According to r²SCAN with HSE06 band edges, W replacing Nb (W$_{\mathrm{Nb}}$) in BaAlNbO$_5$ (C2/c) (in the growth that favours it most) has a formation energy (charge +1, Fermi level at VBM) of -2.94 eV, a formation energy (charge 0, Fermi level at VBM) of 0.81 eV and a formation energy (charge -1, Fermi level at VBM) of 4.91 eV.
According to hybrid DFT (HSE06), BaFeF6 (R-3m) has a largest magnitude of the magnetisation integrated over one Fe-centred atomic sphere of 3.38 μ_B and a largest magnitude of the magnetisation integrated over one F-centred atomic sphere of 0.11 μ_B.
At the DFT (r2SCAN) level, the ZrAl$_3$/InGaP$_2$(110) metal-semiconductor junction shows an interface energy E$_{int}$ of 0.98 J/m^2.
According to DFT (r2SCAN), Ba$_6$AuZn$_2$N (P2$_1$/c) has an electric field gradient V$_{zz}$ at Au of 3.44 ×10²¹ V/m², an asymmetry parameter η of the Au EFG tensor of 0.37, an abs(C$_Q$) for Au of 45.5 MHz, a frequency of the uppermost Au NQR line of 23.3 MHz, an electric field gradient V$_{zz}$ at Zn of 1.14 ×10²¹ V/m² and an asymmetry parameter η of the Zn EFG tensor of 0.68.
At the r²SCAN with spin–orbit coupling level, RbAuCl4 (C2/c) (remark: The holes are so heavy that they may hop rather than move in bands, which the calculation assumes) shows an undoped Seebeck coefficient at 900 K in the density-of-states scattering model of -20 uV/K.
According to DFT (r2SCAN), GaZrSbO6 (P42nm) has an electron-polaron mass m$_{pol}$ of 0.69 m0.
According to DFT (r2SCAN), the 193Ir Mössbauer spectrum of IrGe4 (Ccce) has an Ir quadrupole splitting of 2.63 mm/s, an electric field gradient V$_{zz}$ at Ir of 16.6 ×10²¹ V/m² and an asymmetry parameter η of the Ir EFG tensor of 0.38.
At the r²SCAN+U level, Cu$_2$MnTi$_3$(PO$_4$)$_6$ (P1) shows a DOS at E$_F$ of 0.22 per eV per atom and a Sommerfeld constant without mass enhancement of 18.4 mJ/(mol K²).
According to DFT (r2SCAN), Ca$_2$LaIr$_2$ (Immm) has an electric field gradient V$_{zz}$ at La of -6.75 ×10²¹ V/m² and an asymmetry parameter η of the La EFG tensor of 0.64.
According to HSE06 with spin–orbit coupling, p-type carriers in Ba$_2$Ni$_3$O$_8$ (C2/m) has a thermopower S with 1e+18 carriers/cm³ at 900 K of 813 uV/K, a thermopower S with 1e+19 carriers/cm³ at 900 K of 614 uV/K, a thermopower S with 1e+20 carriers/cm³ at 900 K of 416 uV/K and a thermopower S with 1e+21 carriers/cm³ at 900 K of 219 uV/K.
At the DFT (r2SCAN) level, Lu3Sn on amorphous SiO2 (remark: a learned potential made the glass) shows a work of separation with slabs frozen at the interface geometry of 2.121 J/m^2.
According to hybrid DFT (HSE06), Sb on Sn's site in ZnIn2SnP4 (I-42m) has a (0/+) defect level above the top of the valence band of 1.29 eV and a (0/+) defect level below the bottom of the conduction band of 0.17 eV.
At the r²SCAN+rVV10 level, Ba$_5$Bi$_3$ (P6$_3$/mcm) shows a calculated E$_g$ of 0.43 eV.
According to DFT (r2SCAN), RhPd2Pt2 (R-3m) has a T$_{Curie}$ of 353 K.
At the r²SCAN with spin–orbit coupling level, CsMn(SeO$_4$)$_2$ (C2/m) shows a Mn orbital moment for magnetization along [1 0 $\bar{4}$] of -0.005 μ_B.
According to r²SCAN+rVV10 with HSE06 band edges, the Cmcm DyCl$_3$(010)/Fm$\bar{3}$m PbS(111) heterojunction (remark: 4f levels left out; this method missed its lab check) has a CBO (DyCl$_3$ − PbS) of 0.20 eV.